α-quartz silica, Al-Ge pair (Al_Si–Ge_Si), charge 0, spin 1/2, about C1 symmetry, nucleus: O with 1 Si at 1.59 Å and 1 Al at 1.69 Å, 2.72 Å from the atom with the most spin
functional: r2SCAN on HSE06 geometries
remark: HSE06, which gave the structure, may spread the hole too far; in a test radical the isotropic part was over 25% off the all-electron value
a_iso(¹⁷O): -8.24 MHz
¹⁷O dipolar hyperfine coupling T (A∥ = a_iso + 2T): -14.5 MHz

baddeleyite-type hafnium oxide, F-F pair (F_O–F_O), charge -1, spin 1/2, on the O site with 3 Hf at a mean 2.08 Å and the O site with 3 Hf at a mean 2.08 Å, about C1 symmetry, nucleus: O with 3 Hf at 2.02 to 2.09 Å, 3.64 Å from the atom with the most spin
functional: DD-PBE0 on HSE06 geometries
a_iso(¹⁷O): -13.0 MHz
¹⁷O dipolar hyperfine coupling T (A∥ = a_iso + 2T): -4.87 MHz
nuclear quadrupole coupling constant of ¹⁷O: 0.97 MHz
spin density integrated over the atom's Voronoi cell: 0.063 electrons

alpha-alumina, Zn-for-Al substitution, charge +1, spin 1, about C3 symmetry, nucleus: O with 4 Al at 1.87 to 1.99 Å, 2.63 Å from the atom with the most spin, mean of 3 alike
functional: HSE06
a_iso(¹⁷O): -3.22 MHz
¹⁷O dipolar hyperfine coupling T (A∥ = a_iso + 2T): -4.78 MHz
nuclear quadrupole coupling constant of ¹⁷O: 1.50 MHz
nuclear quadrupole coupling asymmetry η: 0.82
spin density integrated over the atom's Voronoi cell: 0.054 electrons
Ns↑ − Ns↓ in the atom's PAW sphere: 0.001 electrons